First-principles data

Crystal, Space group, Functional, Result
Hf2RuPd, P4/mmm, PBEsol, C13 158.3 GPa; C33 228.2 GPa; C44 64.06 GPa; polarization-averaged intraband plasma energy 5.533 eV; Drude ħω_p (ab-plane component) 5.079 eV; Drude plasma energy ħω_p along the c axis 6.344 eV
Cd₃Zn₅S₆Se₂, No. 156, PBEsol, C13 44.37 GPa; C33 126.2 GPa; C44 18.91 GPa; polycrystalline Poisson's ratio ν (Hill average) 0.340; polycrystalline longitudinal sound velocity 4.531 km/s; shear sound speed (polycrystalline) 2.232 km/s